SnPb5O8 (P-1, #2) by r2SCAN+rVV10 -> energy of mixing ΔE_mix (reference states: Sn3O4 and Pb3O4, both in space group P21/c) -108.3 meV/atom